Simulation summary

| Crystal | Symmetry | System | Theory | Remark | Result |
|---|---|---|---|---|---|
| Ru2PtCuAl2(110) surface | P4/mmm, no. 123 | thickness t = 6.4 Å | vdW-DF-cx | - | mean density of states in a window of roughly ±0.2 eV centred on EF 1.085 states/eV per atom |
| CaMg2V2O8 | R3m, no. 160 | - | HSE06 | - | average volume per atom 11.9 Å³ per atom |
| MgLa2O4(110) surface | Cmce, no. 64 | thickness t = 10.0 Å | HSE06 | - | γ_surf 1.27 J/m2 |
| delafossite LaCuO2 | R-3m, no. 166 | - | revM06 | - | computed maximum bandgap in the neighbourhood of the Fermi energy 5.715 eV; computed energy gap between occupied and unoccupied states 5.715 eV |
| Ca4Sn2N | - | (001) film, about 7 Å thick (on the ordered crystal's own axes), with Cd for the outermost Ca | MS-PBEl | - | mean density of states in a window of roughly ±0.2 eV centred on EF 0.342 states/eV per atom |
| Rh2AlGaGe | Cm | - | vdW-DF-cx | - | computed band gap Eg 0.00 eV |
| InAlO3(100) surface | Pnma, no. 62 | thickness t = 10.5 Å | PBEsol | - | electron affinity (EA) 4.99 eV |
| CaCu2O4 | Pmna, no. 53 | - | HSE06 | - | computed maximum bandgap in the neighbourhood of the Fermi energy 2.554 eV; computed energy gap between occupied and unoccupied states 2.554 eV |
| monteponite (CdO) | - | tungsten on the cadmium site, 1 in every 16 substituted | HSE06 | - | mean density of states in a window of roughly ±0.4 eV centred on EF 0.139 states/eV per atom |
| Sc5AlN6 | Cmmm | neutral Sc vacancy (site 2 of 3), 24-atom cell, from the pure elements | r2SCAN | - | E_f 9.91 eV |
| HfSnO4 | P2/c, no. 13 | - | r2SCAN+D3(BJ) | - | E_f -2.85 eV atom⁻¹ |
| W2C | P-31m | - | vdW-DF-C09 | - | mean density of states in a window of roughly ±0.4 eV centred on EF 0.551 states/eV per atom |
| TiNbCN | C2/m | Sn substituting for Ti (next to 5 C and 1 N), 1 in 12 | r2SCAN | - | unit-cell parameter a 9.807 Å; b lattice parameter 4.388 Å; c 8.782 Å; average bond length at the dopant site (6 nearest neighbors) 2.239 Å; per-atom volume change ΔV/V0 1.156 % |
| ordered MoSe0.5Te1.5 | P2/m, no. 10 | atomically thin sheet, 4 ML | HSE06 | - | IP 5.21 eV |
| HfTaSSe3 | P3m1, no. 156 | bromine on the sulfur site, 1 in every 4 substituted | optB88-vdW | doubtful: the average over energy may be far from the value at the Fermi level itself, and can even change the other way | mean density of states in a window of roughly ±0.4 eV centred on EF 0.319 states/eV per atom |
| La2Ru3RhGe4 | P-4m2 | neutral Ge vacancy (next to 1 Ge and 4 Ru), 30-atom cell | HSE06 | - | mean density of states in a window of roughly ±0.4 eV centred on EF 0.423 states/eV per atom |
| Mo7Cr | R-3m, no. 166 | tungsten on the chromium site, 1 in every 4 substituted | HSE06 | - | mean density of states in a window of roughly ±0.4 eV centred on EF 0.472 states/eV per atom |
| MnP-type PdGe | Pnma | (110) surface, 7.6 Å film | r2SCAN | doubtful | mean density of states in a window of roughly ±0.2 eV centred on EF 0.413 states/eV per atom |
| Ti2Co2Cu2GaAl | P-4m2, no. 115 | neutral antisite gallium on the copper sublattice, vs. pure elements, 32 atoms/cell | PET-OMat-S (machine-learned potential) | - | E_f 0.00 eV |
| VNbO4(001) surface | C2/m, no. 12 | thickness t = 12.5 Å | AM05 | - | E_vac − EF 3.78 eV |
| Mg2NiS4 | Imma, no. 74 | - | MACE-MPA-0 (machine-learned potential) | - | average volume per atom 19.7 Å³ per atom |
| Sr2Cu3O5 | Cmmm, no. 65 | carbon on the oxygen site (site 1 of 3), doped with 20% carbon | SCAN | - | mean density of states in a window of roughly ±0.4 eV centred on EF 0.271 states/eV per atom |
| Sc4C2F3 | P-3m1 | sheet, 1 layer | r2SCAN+D3(BJ) | - | computed band gap Eg 0.00 eV |
| 1T-PtSe2 | - | beryllium on the platinum site, 1 in every 9 substituted | OFR2 | doubtful: it includes the strain energy of another functional's geometry | ΔE_sub 0.64 eV |
| Sr2CdPAs | Cmc21 | (110) surface, 12.6 Å film | HISS+SOC | - | computed smallest direct gap 1.301 eV |
| GdSi(010) surface | Pnma, no. 62 | thickness t = 3.8 Å | PBEsol | - | average nearest-neighbor distance 2.625 Å; slab thickness d between the centres of the outermost atoms 1.928 Å; shortest interatomic distance 2.381 Å |
| RbNa2TaSe4 | I-42m, no. 121 | bromine on the selenium site, 1 in every 16 substituted | MVS | - | computed maximum bandgap in the neighbourhood of the Fermi energy 2.052 eV; computed energy gap between occupied and unoccupied states 0.539 eV |
| NdScO4 | Cm | - | PBEsol | - | magnetic moment per atom 0.50 μB/atom |
| LaYIrGa(010) surface | Amm2, no. 38 | thickness t = 4.2 Å | r2SCAN | - | E_vac − EF 2.26 eV |
| MoRu6Al5 | Immm | (001) surface, 12.7 Å film | HSE06 | - | computed band gap Eg 0.00 eV |
| Bi3SbS3Te3 | Cm | neutral Te-on-S antisite (next to 3 Bi and 3 Sb), 30-atom cell, from the pure elements | r2SCAN+D3(BJ) | - | E_f 0.66 eV |
| Sc3Pd2 | P4/mbm, no. 127 | - | PET-MAD-S 1.6 (machine-learned potential) | without LO-TO splitting | highest-frequency Γ mode without LO–TO splitting 212 cm⁻¹ |